Compound & Symmetry & Functional & Remark & Mixing energy relative to LuVO4 and InVO4 in the I41/amd structure [meV/atom] \\
\hline
LuInV2O8 & I-4m2 & PET-MAD-S 1.6 (machine-learned potential) & doubtful: the cell and its end members may not have kept one structure & 7.995 \\